Calculated properties

[DFT-r2SCAN] intermetallic MgZrPtCu in #216: electrons per atom (filled shells, Zr 4d) = 3.3, band centre from the Fermi level (filled shells, Zr 4d) = -2.59 eV, electrons per atom (filled shells, Pt 5d) = 9.0, band centre from the Fermi level (filled shells, Pt 5d) = -3.82 eV, electrons per atom (filled shells, Cu 3d) = 9.7, band centre from the Fermi level (filled shells, Cu 3d) = -3.14 eV
[DFT-r2SCAN] intermetallic Mg₃Pd₂CuIn₃ in #189: nearest neighbours (Cu–In) = 2.70 Å, nearest neighbours (Pd–In) = 2.79 Å, nearest neighbours (Mg–Pd) = 2.87 Å
[r²SCAN shifted to the HSE06 gap] CuCsBrF₂ in #63: refractive index at long wavelengths = 1.86, electronic permittivity = 3.45, refractive index at 589 nm = 1.99, birefringence at long wavelengths = 0.292, birefringence at 589 nm = 0.450, onset of direct absorption at 1 per μm = 2.66 eV
[DFT-r2SCAN] tetragonal CoLa₂O₄ in #139: Neel temperature = 253 K, mean field temperature = 556 K, Curie Weiss temperature = -483 K, magnon bandwidth = 105 meV, fastest magnon speed = 45 km/s, slowest magnon speed = 0.42 km/s [measured: CoLa2O4 (Cmce): Néel temperature = 275 K]
[DFT-r2SCAN] KBaGaF6 in P312: mean electron effective mass = 0.56 electron masses
[r²SCAN shifted to the HSE06 gap] Ti₅CaSr₂Ba₂O₁₅ in #6: refractive index at 589 nm (at 30° from c) = 2.25, refractive index at 589 nm (at 31° from a) = 2.30, refractive index at 589 nm (along b) = 2.30
[r²SCAN+rVV10] C₁₃H₈BrN₃O in #2: mean Bader charge (C) = 0.29 e, mean Bader charge (H) = 0.14 e, mean Bader charge (O) = -1.21 e, mean Bader charge (N) = -1.32 e, mean Bader charge (Br) = 0.20 e
[DFT-r2SCAN] BaLa4Ti4O15 in P3c1: mean Bader basin volume (Ba) = 20.7 Å³, mean Bader basin volume (La) = 17.6 Å³, mean Bader basin volume (Ti) = 6.9 Å³, mean Bader basin volume (O) = 12.4 Å³
[DFT-r2SCAN] SrPH in #160: volume = 20.9 Å³ per atom
[DFT-r2SCAN] Ta₃AsP₆O₂₄ in #146: mean electron effective mass = 6.30 electron masses
[DFT-r2SCAN] intermetallic Ca₂Pt₄Zn₃In in #115: colour CIELAB (L*) = 85, colour CIELAB (a*) = -1, colour CIELAB (b*) = 9, colour CIELAB (C*) = 9
[r²SCAN+rVV10] francium potassium arsenide Fr₂KAs in #194: mean Bader charge (Fr) = 0.58 e, mean Bader charge (K) = 0.71 e, mean Bader charge (As) = -1.88 e
[DFT-HSE06] lithium copper oxide Li₆CuO₄ in #137: calculated band gap = 3.27 eV
[DFT-r2SCAN] KAg(SO4)2 in P-1: electrons per atom (filled shells, K 3p) = 6.0, band centre from the valence band top (filled shells, K 3p) = -10.69 eV, electrons per atom (filled shells, Ag 4d) = 9.2, band centre from the valence band top (filled shells, Ag 4d) = -3.44 eV, electrons per atom (filled shells, S 3p) = 1.2, band centre from the valence band top (filled shells, S 3p) = -5.92 eV
[DFT-HSE06] SnSiF₆ in #15: calculated band gap = 6.38 eV
[DFT-r2SCAN] GaSnSbO6 in P-31c: electrons per atom (filled shells, O 2p) = 5.0, band centre from the valence band top (filled shells, O 2p) = -2.38 eV
[DFT-r2SCAN] scandium platinum nitride Sc₃PtN in #62: shear modulus = 53.6 GPa, Young's modulus = 142 GPa, Poisson ratio = 0.33, density = 6.95 g/cm³, hydrostatic bulk modulus = 136 GPa, universal anisotropy index = 0.56
[r²SCAN+U] nickel iridium oxide NiIrO₄ in #13: distance to the next valence band of its spin = 0.00 eV
[r²SCAN+U] Mo₂CeSbO₉ in #15: calculated band gap = 1.22 eV
[DFT-r2SCAN] Li3LaSe3 in R-3: electron density of states mass = 4.5 m_e, effective density of conduction states at 300 K = 2.4e+20 per cm³, distance to the next conduction band = 0.10 eV, hole mass = 1.5 m_e, hole density of states mass = 2.3 m_e, effective density of valence states at 300 K = 8.7e+19 per cm³
[r²SCAN+rVV10] NbTa₂Se₄S₂ in #156: net magnetic moment = 0.26 μB per atom
[DFT-r2SCAN] intermetallic Ba₂PdAg in #11: volume = 33.4 Å³ per atom
[r²SCAN shifted to the HSE06 gap] Ta₉O₂₅As in #82: refractive index at 589 nm (across c) = 2.12, refractive index at 589 nm (along c) = 2.07
[DFT-HSE06] K2Pa(PO4)2 in P-3: calculated band gap = 3.35 eV
[DFT-r2SCAN] intermetallic TiVCu₄Al₂ in #123: plasma frequency = 2.34 eV, rms Fermi velocity = 2.46 ×10⁵ m/s, resistivity times mean free path = 23.5 ×10⁻¹⁶ Ω m², lowest plasma frequency = 2.30 eV, highest plasma frequency = 2.41 eV, resistivity times mean free path along best axis = 22.3 ×10⁻¹⁶ Ω m²
[DFT-r2SCAN] intermetallic BaSr₂Al₂Sn₂ in #71 (remark: metallic, and in good metals electrons carry most of the heat): electronic thermal conductivity by Wiedemann Franz at 300 K = 9.0 W/(m K), bulk over shear modulus = 1.35, longitudinal sound speed = 4.20 km/s, transverse sound speed = 2.56 km/s, mean sound speed = 2.83 km/s, Debye temperature = 262 K, minimum lattice thermal conductivity = 0.50 W/(m K)
[r²SCAN+U+rVV10] potassium cobalt chloride K₃CoCl₅ in #140: net magnetic moment = 0.00 μB per atom
[r²SCAN+rVV10] Ac₄SeS₅ in #71: formation energy = -2.42 eV per atom
[r²SCAN+U] CrK₂OF₅ in #63: field gradient Vzz (K) = -0.45 ×10²¹ V/m², field gradient's asymmetry (K) = 0.86, quadrupole coupling size (K) = 0.656 MHz, highest NQR line (K) = 0.366 MHz, field gradient Vzz (Cr) = -0.84 ×10²¹ V/m², field gradient's asymmetry (Cr) = 0.95
[DFT-r2SCAN] Sc3NbPt12 in P4/mmm: states at the Fermi level = 0.46 per eV per atom
[DFT-r2SCAN] intermetallic Y₂CuGa₃ in #25: bulk modulus = 83 GPa
[DFT-HSE06] rubidium potassium silver fluoride Rb₄K₃AgF₈ in #166: calculated band gap = 5.32 eV